| crystal | case | theory | remark | ionization energy from the bulk VBM averaged over both surfaces [eV] |
|---|---|---|---|---|
| freestanding (100)-oriented antipolar Pbca ZrO₂ thin film with a thickness of 8 cation layers | 10.1 x 5.3 x 5.1 Å reference cell for hkl, uncovered surfaces | one-shot HSE06 on r2SCAN+rVV10 orbitals and geometries | this method missed its lab check; the k-mesh can miss a band edge | 8.50 |